DFT results

Within r2SCAN+rVV10, a loss peak (mostly the O-H stretch of weakly hydrogen-bonded OH bonded to two Al; the lower in wavenumber of 2 such) in the infrared difference spectrum (after less before, reacting groups only, field normal to the surface, 20 cm-1 line width) of the step O-H* + O-SiMe2(NMe2)* → (O)2SiMe2* + HNMe2 (earlier: SiMe2(NMe2)2 binds at O-H and loses NMe2 as HNMe2) on hydroxyl-covered (0001) face of alpha-Al2O3 with 15.3 bridged OH groups/nm² (1.4 nm² supercell) (remark: not checked against measurements; the product may have lower forms) is found to have an IIR lost per cell (one line of equal height) of 14 km/mol.